DFT results

As measured, InCl3 (C2/m) has a formation enthalpy of -537 kJ/mol (298 K). Within r2SCAN+D3(BJ), InCl3 (C2/m) is found to have a formation energy per atom of -1.45 eV atom⁻¹.
Within Stillinger-Weber (force field), Zn₆S₃Se₂Te (P4̄m2, No. 115) is found to have an average volume per atom of 22.5 Å3/atom.
Ag₃P₁₁ (Cm, No. 8) was studied in HSE06, where its formation energy per atom equals -0.08 eV atom⁻¹.
TaNb₂Mn₃Co₃Ga₃ (Imm2, No. 44) was studied in HSE06, where its formation energy per atom equals 0.13 eV atom⁻¹.
Co2Ni4In2BC (I4/mmm) was studied in SevenNet-l3i5 (machine-learned potential), where its elastic constant C44 equals 18.25 GPa, its ν (Hill average) equals 0.400, its polycrystalline longitudinal elastic wave velocity vl equals 4.691 km s⁻¹, its aggregate shear-wave velocity VS equals 1.916 km s⁻¹ and its Debye temperature from elastic wave velocities equals 285.4 K.
InAlPSb (Pmc2₁, No. 26) was studied in revTPSS (remark: doubtful: it includes the strain energy of another functional's geometry), where its formation energy per atom equals -0.15 eV atom⁻¹.
Within GGA-PBEsol, ScAg₃As₂O₈ (C2/m, No. 12) (+3% uniaxial strain along [010]) is found to have an average volume per atom of 13.3 Å3/atom.
Within PBEsol+U, TiO₂-II (+2.4% uniaxial strain along [010]) is found to have an E(ε) − E(0) of 3.878 meV per atom and a uniaxial stress (+ tensile, − compressive) of 5.138 GPa.
Within r²SCAN, CuAlSTe (I212121) is found to have a cell parameter a of 5.676 angstrom, a length of lattice vector b of 5.692 angstrom, a unit-cell edge length c of 11.19 angstrom, a density of 4.597 g/cm³ and a mean nearest-neighbor separation of 2.387 angstrom.
Within GGA-PBEsol, K₆Cd₃O (C2/m, No. 12) (remark: without LO-TO splitting) is found to have a highest optical phonon frequency at Γ of 271 cm-1.
Within TM, YIrP₂ (I4̄m2, No. 119) (on the lattice of YNiP2) is found to have a DOS near EF (about ±0.2 eV) of 0.455 states/eV per atom and a Fermi-surface average of vF of 4.614 10⁵ m/s.
Within GGA-PBEsol, Zr3Pd4Bi2As2 (I-42m) (remark: doubtful) is found to have a mean electronic dielectric constant ε∞ of 21.63 and a long-wavelength refractive index n∞ averaged over polarisation directions of 4.651.